Calculated properties

PBEsol on HSE06 geometries predicts that an O vacancy (charge 0; 0.6 Å into the amorphous Al2O3 from the interface; nearest its centre are Si at 1.5 Å, Al at 1.6 Å and O at 2.5 Å) in a stack of Al₂O₃ on SiO₂ (both amorphous) (remark: atoms' shifts narrowly missed their lab check; one small model of the interface) has a defect-induced initial-state Al 2p CLS of a single atom at 3.6 Å from the centre of the defect of -0.10 eV, a defect-induced ΔEB(Al 2p) (initial state, one atom 3.7 Å from the defect center, lower of 2 distinct values there) of -0.14 eV, an initial-state Al 2p BE shift due to the defect for the atom with the higher of 2 distinct values 3.7 Å from its center of 0.14 eV and a defect-induced initial-state O 1s CLS of a single atom at 3.8 Å from the centre of the defect of 0.01 eV.
PBEsol on HSE06 geometries predicts that an O vacancy (charge 0; 1.7 Å into the amorphous ZrO2 from the interface; nearest its centre are Al at 1.6 Å, Zr at 2.2 Å and Zr at 2.2 Å) in a stack of ZrO₂ on Al₂O₃ (both amorphous) (remark: atoms' shifts narrowly missed their lab check; one small model of the interface) has a defect-induced initial-state Al 2p CLS of a single atom at 1.6 Å from the centre of the defect of -0.42 eV, a defect-induced ΔEB(Zr 3d) (initial state, one atom 2.2 Å from the defect center, lower of 2 distinct values there) of -0.10 eV, an initial-state Zr 3d BE shift due to the defect for the atom with the higher of 2 distinct values 2.2 Å from its center of -0.04 eV, a defect-induced initial-state O 1s CLS of a single atom at 2.4 Å from the centre of the defect of 0.10 eV, a defect-induced initial-state O 1s CLS of a single atom at 2.7 Å from the centre of the defect of 0.11 eV and a defect-induced ΔEB(O 1s) (initial state, averaged over 2 atoms 2.8 Å from the defect center) of 0.11 eV.